Simulation summary

[PBE] Zn6GaAl3O12 (Cm), +1% uniaxial strain along [001]: effective mass of electrons = 0.25 mₑ
[PBEsol] Sn2TiHfO8 (P3m1, No. 156), +1% uniaxial strain along [0001] (remark: doubtful): effective mass of electrons = 5.55 mₑ
[PBEsol] AlSc2N3 (C2/m, No. 12): effective mass of electrons = 0.26 mₑ
[rev-vdW-DF2] NbOCl3 (P42/mnm), at 4.5 GPa: effective mass of electrons = 0.99 mₑ
[PBE] PbFCl (P63/mmc, No. 194), -0.5% uniaxial strain along [0001]: effective mass of electrons = 0.60 mₑ
[r²SCAN] InGa4AlP6 (P3m1) (remark: doubtful): effective mass of electrons = 0.20 mₑ
[optB86b-vdW] Ga2In4P3As3 (Cm, No. 8), -1.5% biaxial strain in the (001) plane (remark: doubtful: the gap is so narrow that the bands may be inverted): effective mass of electrons = 0.03 mₑ
[r2SCAN+D3(BJ)] GaB4N3As2 (Cm, No. 8): effective mass of electrons = 0.53 mₑ